{"formula": "CdAl4Sb4Te", "sg": "R3m", "xc": "DFT-HSE06", "remark": "doubtful: it includes the strain energy of another functional's geometry", "formation energy per atom [eV atom⁻¹]": -0.33}
{"formula": "CuInO₃SSr₂", "sg": "P4/nmm", "xc": "DFT-r2SCAN", "formation energy per atom [eV atom⁻¹]": -2.08}
{"formula": "PtNiCu2Al6", "sg": "P3m1", "xc": "DFT-r2SCAN", "formation energy per atom [eV atom⁻¹]": -0.56}
{"formula": "NiSe₄W", "sg": "P2/c", "xc": "DFT-r2SCAN", "formation energy per atom [eV atom⁻¹]": -0.22}
{"formula": "Ga₅NiSc", "sg": "P4/mmm", "xc": "DFT-HSE06", "formation energy per atom [eV atom⁻¹]": -0.49}
{"formula": "NbRe₄Ta₂", "sg": "C2/m", "xc": "DFT-PBEsol", "formation energy per atom [eV atom⁻¹]": -0.15}
{"formula": "Al₃CoSi₂Y₃", "sg": "P-62m", "xc": "N12", "formation energy per atom [eV atom⁻¹]": -0.85}
{"formula": "AlCu₅Ru", "sg": "R3m", "xc": "PET-OMAD-S (machine-learned potential)", "formation energy per atom [eV atom⁻¹]": 0.07}
{"formula": "Pd₃PtTa₄", "sg": "Fmm2", "xc": "AM05", "remark": "doubtful: it includes the strain energy of another functional's geometry", "formation energy per atom [eV atom⁻¹]": -0.36}
{"formula": "Rh4CoPtAl6", "sg": "P4/mmm", "xc": "DFT-PBEsol", "formation energy per atom [eV atom⁻¹]": -0.98}
{"formula": "In2TeSe", "sg": "P63mc", "xc": "r2SCAN+D3(BJ)", "formation energy per atom [eV atom⁻¹]": -0.54}
{"formula": "AsS", "sg": "Cmc21", "xc": "rev-vdW-DF2", "formation energy per atom [eV atom⁻¹]": 0.02, "measured": "As4S4 (α, monoclinic, P21/c): formation enthalpy = -146 kJ/mol (298.15 K)"}
{"formula": "Ge3SiC6", "sg": "R3m", "xc": "rev-vdW-DF2", "formation energy per atom [eV atom⁻¹]": 0.78}
{"formula": "B₃LiS₅", "sg": "P1", "xc": "PET-OMat-S (machine-learned potential)", "formation energy per atom [eV atom⁻¹]": -0.56}
{"formula": "V2Rh", "sg": "I4/mmm", "xc": "rSCAN", "remark": "doubtful: it includes the strain energy of another functional's geometry", "formation energy per atom [eV atom⁻¹]": -0.28}
{"formula": "BeHgPbSe₄", "sg": "I-4", "xc": "r2SCAN+D3(BJ)", "remark": "doubtful: it includes the strain energy of another functional's geometry", "formation energy per atom [eV atom⁻¹]": -0.39}